Cleavage on the (11-20) plane of hexagonal tantalum mononitride (P-6m2) (WC-type crystal, split between atomic layers separated by 1.47 Å, exposing tantalum and nitrogen on each side) was studied in DFT (r2SCAN) (remark: r2SCAN probably overstates the clean faces' magnetism), where its rigid decohesion energy at an opening of 0.15 Å equals 0.294 J m-2, its rigid decohesion energy at an opening of 0.3 Å equals 1.011 J m-2, its rigid decohesion energy at an opening of 0.45 Å equals 1.948 J m-2, its rigid decohesion energy at an opening of 0.55 Å equals 2.621 J m-2, its rigid decohesion energy at an opening of 0.6 Å equals 2.959 J m-2 and its rigid decohesion energy at an opening of 0.8 Å equals 4.256 J m-2.
Within DFT (r2SCAN), an In atom (bonded to 6 O at 2.16 to 2.24 Å) in amorphous 4:2:3 indium-gallium-zinc oxide (non-defective cell, melt-quench realization 3) (remark: such values missed their lab check, which had only other elements; a learned potential made the glass) is found to have a ¹¹⁵In C_Q of -111 MHz and an asymmetry parameter of the nuclear quadrupole interaction of 0.22.
Within r²SCAN+rVV10, an N atom (in C5H9N2, which has no bond to the surface; bonded to 3 C; one of 2 alike) of reacted 1,3-dimethylimidazol-2-ylidene (turned into C5H9N2 (with H from the slab, with no bond to the surface)) on (2×1)-reconstructed Si0.5Ge0.5(100) with each dimer atom capped by a single H (at a coverage of 0.82/nm²) (remark: one random arrangement of the alloy; other products may be lower) is found to have a distance from N to its nearest bonded C neighbour of 1.38 Å, a largest bonded N–C distance of 1.44 Å and a height above the topmost non-hydrogen atom of the adsorbate-free surface of 2.8 Å.
A Zn atom (bonded to 4 O at 1.89 to 2.32 Å) in low-density amorphous InGaZnO4 (4.75 g/cm³) (non-defective cell, melt-quench realization 3) was studied in LAK on r²SCAN geometries (remark: such values missed their lab check; a learned potential made the glass), where its ⁶⁷Zn quadrupole coupling C_Q (eQV_zz/h) equals 38.3 MHz.
SiCl(CH3)2* → Si(CH3)2* + Cl* on Mo(110) was studied in harmonic transition-state theory on optB88-vdW//rev-vdW-DF2 (remark: the same calculation in rev-vdW-DF2 missed its lab check on barriers; no saddle was found on the path; a reactant or product has no intact minimum), where its log10 of the reverse rate constant in s⁻¹ at 300 °C, per site at unit coverages equals 6.6.
Within r²SCAN+rVV10//rev-vdW-DF2, the (110) surface of CoSi (P213) (outer planes as cut: Co/Co/CoSi/Si at depths of 0.0/0.2/0.9/1.5 Å) (remark: not checked against measurements) is found to have a work function of 4.43 eV. Measurements on CoSi (P213) find a work function of 4.87 eV (polycrystal).
Within r²SCAN-D4//ωB97X-D3(BJ), gaseous Mo(CO)(PMe3) (name: carbonyl(trimethylphosphine)molybdenum) is found to have a ΔEel(triplet → quintet) of 0.24 eV.
Within transition-state theory on r²SCAN+rVV10, the reaction OH* + FC6H4NH2 → C6H5FN* + H2O on amorphous SiO2 with 4.1 OH per 100 Å² of surface (supercell area 1.45 nm², p_gas = 10 Pa) (remark: not checked against measurements; one patch of a glass that a learned potential made; the slab has a lower form) is found to have an Ea for desorption of the gaseous product (Arrhenius, 250 °C) of 0.41 eV, a log10 of the attempt frequency for desorption of the volatile product in s⁻¹ at 250 °C of 15.9 and a log10(k_des/s⁻¹) of the gaseous product at 250 °C of 12.0.